Simulation summary

| Formula | Space group | System | Theory | Remark | Result |
|---|---|---|---|---|---|
| the reaction AlCpCl* → Al(Cp)* + Cl* on Al-terminated Ni2Al3(10-11) | - | - | harmonic transition-state theory on r2SCAN+rVV10//rev-vdW-DF2 | the same calculation in rev-vdW-DF2 missed its lab check on barriers; the saddle has no imaginary mode on a rigid slab; the saddle is mainly another motion than the bond's breaking | log10(k_f/s⁻¹) at 200 °C 10.9; log10(k_f/s⁻¹) at 300 °C 11.5; log10(k_f/s⁻¹) at 400 °C 11.8; log10 of the reverse rate constant in s⁻¹ at 300 °C, per site at unit coverages 8.6 |
| the reaction N2O* → N2* + O* on Ru(0001) precovered with 5.9 Cl per nm² | - | 1.02 nm² cell | harmonic transition-state theory on optB88-vdW//rev-vdW-DF2 | the same calculation in rev-vdW-DF2 missed its lab check on clean surfaces' barriers; the saddle is mainly another motion than the bond's breaking | log10(k_f/s⁻¹) at 200 °C 4.9; log10(k_f/s⁻¹) at 300 °C 6.1; log10(k_f/s⁻¹) at 400 °C 7.1; log10 of the reverse rate constant in s⁻¹ at 300 °C, per site at unit coverages -20.0; common logarithm of the reaction probability per surface collision from the gas phase at 300 °C, layer blocking not included -2.7 |
| the gas-phase reaction WCl5 + SiF(OSiH3)3 → WCl4F + SiCl(OSiH3)3 | - | second reactant: a molecular model of a fluoride; surface modeled: silica | ωB97X-D3(BJ) | - | ΔS_rxn at 298 K and 1 bar 17.4 J/(mol K) |
| amorphous InGaZnO4 (cooled at 3 K/ps) | - | Ga atom (neighbours O at 1.85, 1.88, 1.92, 1.94 and 2.23 Å; nearest metal Zn at 2.91 Å; 2.34 Å from the defect) at an O vacancy (charge +2; the missing O was bonded to 2 In and 1 Ga; nearest metals Ga at 2.3 Å, In at 2.5 Å, Zn at 2.6 Å, In at 2.9 Å and Zn at 3.2 Å) | DFT (r2SCAN) | such values missed their lab check; a learned potential made the glass; includes a lasting rearrangement of the glass | ⁷¹Ga QCC (C_Q) -28.7 MHz; asymmetry parameter of the nuclear quadrupole interaction 0.48 |
| diamond cubic Si | Fd-3m | Sn on Si's site next to Te on Si's site, net spin 0 μB at charge +2 and 1 μB at charge +1 | DFT (r2SCAN) | other motions may carry the capture; depends on the cell's size; such barriers missed their lab check, and real ones can be far lower | Marcus barrier for conduction-band electron capture by the +2 charge state 0.89 eV |
| amorphous LaAlO3 with one added Ni atom | - | charge -1, Fermi level at the gap centre, ⟨lowest-energy site⟩ averaged over the simulation cells | DFT (r2SCAN) | not checked against measurements; a learned potential made the glass; charge or spin leaves the guest in some cells | solution energy relative to bulk Ni 3.48 eV; solution energy with a gas-phase Ni atom as reference -1.11 eV |
| initially bare β-Si3N4(10-10), then modified (added HF: 6.8 per nm²) | - | recoil ejection of NH3 from the surface, non-covalently held NH3, kicked as one body along the outward surface normal, N depth 0.69 Å from the topmost atom, 1.32 nm² cell, 0 K | r2SCAN+rVV10 on r2SCAN geometries | not checked against measurements | frozen-geometry removal energy E_rem of neutral NH3 0.66 eV |
| one N atom on free-standing graphene with a divacancy whose 4 rim atoms each carry one H | - | - | HSE06-D3(BJ) on r2SCAN+rVV10 geometries | barely checked against measurements; a lower state that displaces an atom of the sheet isn't counted | BE at the most stable site (vs. gas-phase atom, positive if bound) 1.65 eV; relative energy at the most stable site, ½ N2 reference 3.22 eV; energy relative to an adatom on the pristine sheet, at its deepest site -1.24 eV |
| COOH(ads) → CO2(ads) + H(ads) on the Rh(100) surface | - | - | rev-vdW-DF2 | - | length of the breaking O-H bond in the transition state 1.43 Å; absolute value of the transition-state imaginary frequency, frozen slab 1341 cm^-1; net Bader charge of the adsorbate at the transition state -0.34 e; ΔZPE‡ (forward) -0.20 eV |
| single S atom inserted into amorphous Ti35Si22N43 | - | one periodic cell, bottleneck saddle of the easiest infinite path, local environment N (1.95 Å), Ti (2.35, 2.46, 2.48, 2.50, 2.93 Å), ZPE-uncorrected | RPBE on rescaled r2SCAN geometries | not checked against measurements; the glass itself settled at a saddle, which makes this unsure; for H in metallic glasses such barriers are mostly above the measured ones; a learned potential made the glass | activation energy of permeability (per atom, from triplet-state S2 gas) 1.18 eV |
| tetragonal strontium titanate | - | Cd_Ti center, charge -1, spin 1/2, about C1 symmetry, nucleus: Ti with 6 O at 1.87 to 2.05 Å, 2.02 Å from the atom with the most spin | PBEsol on HSE06 geometries | this charge is never the stable one; some of the distortion may be the host's own | isotropic HFCC of titanium-47 3.27 MHz; ⁴⁷Ti anisotropic hyperfine coupling b (A∥ = a + 2b) 0.09 MHz; ⁴⁷Ti quadrupolar coupling constant -25.3 MHz; atomic spin population (Voronoi partitioning) -0.017 electrons |
| hexagonal TiB2 (titanium diboride) | P6/mmm | AlB2-type, uniaxial tension along [2-1-10], other stress components relaxed | DFT (r2SCAN) | - | effective elastic modulus of the slowest sound wave at tensile strain ε = 15% 109.6 GPa; effective elastic modulus of the slowest sound wave at tensile strain ε = 17.5% 21.0 GPa |
| hydroxylated bixbyite In2O3(111), with 3.4 bridging OH per nm² | - | reaction O-H* + O-InMe(dmp)* → (O)2In(dmp)* + CH4 (later ligand exchange; following O-H* + InMe2(dmp) → O-InMe(dmp)* + CH4; the grafted In is bonded to one O and one OH of the surface; dmp = 3-dimethylaminopropyl), 1.78 nm² cell | r2SCAN+rVV10 | may be largely strain | zero-point energy correction to the reaction energy to the separated products -0.09 eV |
| hydroxylated α-Al2O3(0001) termination with 15.3 μ-OH/nm² | - | Si atom (in C4H13N2Si; bonded to H and 2 N, and to O of the surface) of the adsorbed product of the step O-H* + SiH(NMe2)3 → O-SiH(NMe2)2* + HNMe2, areal coverage of 0.73 per square nanometer | r2SCAN ΔSCF on r2SCAN+rVV10 geometries | not checked against measurements; the product may have lower forms | initial-state part of the Si 2p3/2 shift (relative to Si bonded to H and 3 N in gaseous SiH(NMe2)3) 0.30 eV |
| an O vacancy with added F near the interface of Al2O3 on Ga-terminated GaAs(001) | - | 0.1 Å into the amorphous Al2O3 from interface 1, the upper cation-terminated (001) face of GaAs against Al2O3 | DFT (r2SCAN) | one site in one model; includes a wider rearrangement of the stack; not checked against measurements | energy required to remove the F atom to a free neutral atom at fixed defect charge +1 5.58 eV; energy required to remove the F atom to a free neutral atom at fixed defect charge 0 4.88 eV |
| wurtzite beryllium oxide | P63mc | nearest-neighbor B_Be–H_i pair, net charge -2 e | DFT (r2SCAN) | - | avg. Bader charge (2 O sites, 1.8 Å from defect center) -1.69 e; Bader charge of one Be atom 2.0 Å from the defect center 1.67 e; Bader charge of one O atom 2.1 Å from the defect center -1.69 e; Bader charge of one O atom 2.3 Å from the defect center -1.68 e; Bader charge of one Be atom 2.4 Å from the defect center 1.71 e; Bader charge of one Be atom 2.5 Å from the defect center 1.72 e |
| the reactant complex of the gas-phase protolysis MoOCl4 + PH3 → MoO(PH2)Cl3 + HCl | - | singlet | ωB97X-D3(BJ) | - | relative entropy at 298 K and 1 bar (vs. separated reactants) -141.7 J/(mol K); total Hirshfeld charge of the reactant 1 fragment -0.15 e |
| pristine p(2×2)-reconstructed Ge(100) with buckled dimers | - | Si atom (in Cl3Si; bonded to 3 Cl, and to Ge of the surface; one of 2 alike) of the adsorbed product of the step Si2Cl6 → SiCl3* + SiCl3* (SiCl3 = trichlorosilyl), areal coverage of 0.78 per square nanometer | r2SCAN ΔSCF on r2SCAN+rVV10 geometries | its lab check passed, but had no case like this; the product may have lower forms | Si 2p3/2 core-level binding energy (CLBE, from the surface's pre-adsorption vacuum level, aligned to one measured peak) 106.95 eV |
| individual ruthenium atom adsorbed on the (111) surface of gold under an equibiaxial compressive strain of 1.5% | - | - | transition-state theory on PBEsol with r2SCAN+rVV10's prefactor | not checked against measurements; only a scale, as the barrier is under 3 kT | jump rate per path along the easiest diffusion direction at 100 °C 1.6e+11 s⁻¹; jump rate per path along the easiest diffusion direction at 250 °C 3.5e+11 s⁻¹; jump rate per path along the easiest diffusion direction at 400 °C 5.3e+11 s⁻¹ |
| amorphous form of Ga2O3 | - | Ga atom (with a share of the trapped electrons; neighbours O at 1.85, 1.88 and 1.92 Å; nearest metal Ga at 2.42 Å; 2.95 Å from the defect) at interstitial H (charge -1; as a hydroxyl; nearest metals Ga at 2.4 Å, Ga at 2.5 Å, Ga at 2.8 Å, Ga at 3.0 Å and Ga at 3.0 Å) | DFT (r2SCAN) | a learned potential made the glass; metals trap two of the electrons; includes a lasting rearrangement of the glass | number of s electrons gained within the atom's sphere on introducing the defect 0.09 |
| Ga_Si near the Si3N4/Al0.25Ga0.75N heterointerface on the polar faces | - | 5.6 Å into the amorphous Si3N4 from interface 1, the metal face, (0001), of Al0.25Ga0.75N against Si3N4, at a site bonded to 4 N, Fermi level at the VBM of Al0.25Ga0.75N, against α-Ga and Si | HISS | one site in one model; includes a wider rearrangement of the stack; a hybrid's energy for a metal is a doubtful reference; not checked against measurements | formation energy (q = +1) 0.20 eV |
| transition state for conversion of RuCl2(CO)3 and HCOOH into Ru(HCOO)Cl(CO)3 and HCl by homogeneous vapor-phase protonolysis | - | on the singlet potential energy surface | ωB97X-D3(BJ) | - | distance between the Ru and Cl atoms of the bond being broken 2.50 Å; Mayer bond order of the breaking Ru–Cl bond 0.53; distance between the H and O atoms of the bond being broken 1.44 Å; Mayer bond order of the breaking H–O bond 0.19; interatomic distance R(Ru-O) of the incipient bond 2.09 Å; Mayer bond order of the forming Ru-O bond 0.45 |
| amorphous HfO2 bearing 6.7 OH groups per square nanometer | - | surface O atom (bonded to 2 Hf, and to N of the adsorbate; 2.2 Å below the adsorbate-free surface's top heavy atom) beside intact adsorbed NH, areal coverage of 0.84 per square nanometer | HSE06 ΔSCF on r2SCAN+rVV10 geometries | its lab check passed, but had no case like this; one small patch, and a learned potential made the glass; a bond of the surface opens | O 1s core-level binding energy (CLBE, from the surface's pre-adsorption vacuum level, aligned to one measured peak) 536.03 eV; O 1s chemical shift referenced to the substrate's own O 1s line 1.68 eV |
| hydroxyl-covered wurtzite-type ZnO(0001) bearing 5.6 bridge-bonded OH groups per square nanometer | - | Cl atom (bonded to Al, and to Zn of the surface; Cl-Al 2.38 Å, Cl-surface Zn 2.30 Å) of intact adsorbed AlCl3, areal coverage of 0.92 per square nanometer | r2SCAN on r2SCAN+rVV10 geometries | the slab has an unscreened polarization field; partly dissociated, with a bond stretched by over 18%; at best metastable, as a reacted form is lower; a bond of the surface opens | ground-state Bader charge of Cl -0.73 e; net Bader charge of the core-ionized chlorine atom, core-hole charge included 0.01 e; adsorbate's uptake of Bader electrons in response to core ionisation (overstates the charge transfer) 0.21 |
| a-In–Ga–Zn–O with cation ratio In:Ga:Zn = 10:1:1 | - | O atom (neighbours Ga at 1.88 Å (which has 3 O), In at 2.10 Å (5 O), In at 2.14 Å (5 O); 2.59 Å from the defect) at an O vacancy with one H 2.7 Å away (charge -1; as H on metal; the missing O was bonded to 3 In; the metals nearest to the vacant site are Ga at 1.6 Å, In at 2.1 Å, In at 2.1 Å, In at 2.2 Å and In at 3.9 Å) | LAK ΔSCF on r2SCAN geometries | not checked against measurements; a learned potential made the glass; it may ionize in a larger cell; metals trap two of the electrons, and in HSE06 such forms are almost never as stable as charge +1; without the cell's charged background, about 0.2 eV higher per unit of positive charge | E_B(O 1s) − ⟨E_B(O 1s, defect-free film)⟩ -0.42 eV |
| one Bi adatom at the A step of Zn(0001), the step with a square microfacet | - | - | transition-state theory on PBEsol with r2SCAN+rVV10's prefactor | the same calculation in r2SCAN+rVV10 missed its lab check on barriers | per-path rate constant for hopping along the foot of the step at 25 °C 70000 s⁻¹; per-path rate constant for hopping along the foot of the step at 100 °C 2.2e+06 s⁻¹; per-path rate constant for hopping along the foot of the step at 250 °C 1.1e+08 s⁻¹; per-path rate constant for hopping along the foot of the step at 400 °C 9.7e+08 s⁻¹ |
| amorphous In-Zn oxide (In:Zn = 5:1) | - | O atom (neighbours Zn at 1.98 Å (which has 4 O), In at 2.13 Å (4 O), In at 2.14 Å (6 O), In at 2.23 Å (6 O)), defect-free, quenched sample 4, 1 eV broadening, energy scale calibrated to ZnO's measured peak | r2SCAN with half a core hole | not checked against measurements; a learned potential made the glass | O K-edge XAS cross section at the maximum of the sole peak 1.23 Mb |
| gaseous TiCl3(dmp)⁻ | - | doublet, anion of: trichloro(3-dimethylaminopropyl)titanium | ωB97X-D3(BJ) | - | C–Ti–N interatomic angle 77 °; smallest Cl–Ti–Cl bond angle 99 °; maximum Cl-Ti-Cl angle 113 °; minimum Cl-Ti-N angle 85 °; largest ∠Cl–Ti–N 164 ° |
| the gas-phase dissociation MgCp2 → MgCp + Cp | - | - | CCSD(T)//ωB97X-D3(BJ) | not checked against measurements | bond strength (BDE, 0 K) 3.53 eV |
| polar Pca2₁ phase of HfO2 with 12.5 cat.% Y and 6.25 cat.% Mo | - | 0 GPa, one Hf26Y4Mo2O64 quasirandom supercell, spatially uniform +P to −P switching, cross-plane oxygen motion through Pbcm | HSE06 on r2SCAN+rVV10 geometries | not checked against measurements | activation barrier for ferroelectric switching 213.3 meV per formula unit |
| breaking of the Si-O bond in a cluster model of SiO2, Si(OH)2F-OSiH3, on reaction with HF in the aqueous phase | - | associative pathway, 2 additional explicit waters, etchant concentration 1 mol/L | ωB97M-V/SMD//B3LYP-D4 | this method missed its lab check | electronic energy change from the isolated reactants to the product complex -45.0 kJ mol⁻¹ |
| stibnite antimony trisulfide | Pnma | Au_i center, Δμ_i = 0 for all elements, relative to the elemental phases | r2SCAN+rVV10 with HSE06 band edges | a lower state may be missing; not checked against measurements | defect formation enthalpy with the Fermi energy at midgap 0.84 eV; energetically most favorable charge state, Fermi level halfway between VBM and CBM 1 e |